Simulation summary

Within r2SCAN+rVV10, ordered Ga0.75Al0.25Sb [P-43m] is found to have a crystallographic density Dx of 5.24 g/cm^3, an energy relative to the most stable decomposition products of 2 meV per atom and a cohesion energy of 3.21 eV per atom.

Within r²SCAN, SmAsO4 [I41/a] is found to have a crystallographic density Dx of 6.52 g/cm^3 and an energy relative to the most stable decomposition products of -261 meV per atom.

Bi3AsTe2 [C2/c] was studied in r2SCAN+rVV10, where its crystallographic density Dx equals 8.60 g/cm^3, its energy relative to the most stable decomposition products equals 121 meV per atom, its cohesion energy equals 2.67 eV per atom and its total density of states (TDOS) at EF equals 0.47 per eV per atom.

NiAs-type TiSb was studied in r2SCAN+rVV10, where its crystallographic density Dx equals 6.44 g/cm^3, its energy relative to the most stable decomposition products equals -37 meV per atom, its cohesion energy equals 4.41 eV per atom and its total density of states (TDOS) at EF equals 0.76 per eV per atom.

NiHf2As [P2_1/m] was studied in r2SCAN+rVV10, where its crystallographic density Dx equals 12.06 g/cm^3, its energy relative to the most stable decomposition products equals -36 meV per atom, its cohesion energy equals 6.22 eV per atom and its total density of states (TDOS) at EF equals 0.54 per eV per atom.

Within r²SCAN, CrCaTeO6 [P-31c] is found to have a crystallographic density Dx of 4.65 g/cm^3, an energy relative to the most stable decomposition products of 17 meV per atom and a cohesion energy of 4.81 eV per atom.

Within r²SCAN, CuBTeSe [Cc] is found to have a crystallographic density Dx of 6.07 g/cm^3, an energy relative to the most stable decomposition products of 147 meV per atom and a cohesion energy of 3.74 eV per atom.

ordered CuGa0.5Al0.5SeS [C2] was studied in r²SCAN, where its crystallographic density Dx equals 4.62 g/cm^3, its energy relative to the most stable decomposition products equals 30 meV per atom and its cohesion energy equals 3.89 eV per atom.

Zn2PtO4 [Imma] was studied in r2SCAN+rVV10, where its crystallographic density Dx equals 8.34 g/cm^3, its energy relative to the most stable decomposition products equals 14 meV per atom and its cohesion energy equals 4.21 eV per atom.

Within r²SCAN, Y8C5 [C2/m] is found to have a crystallographic density Dx of 4.71 g/cm^3 and a cohesion energy of 5.84 eV per atom.

CdCaSr [P4/nmm] was studied in r2SCAN+rVV10, where its crystallographic density Dx equals 3.71 g/cm^3, its energy relative to the most stable decomposition products equals 8 meV per atom, its cohesion energy equals 2.07 eV per atom and its total density of states (TDOS) at EF equals 0.90 per eV per atom.

Within r²SCAN, ZnCu2SiTeS3 [Pmn2_1] is found to have a crystallographic density Dx of 4.66 g/cm^3, an energy relative to the most stable decomposition products of 62 meV per atom and a cohesion energy of 3.64 eV per atom.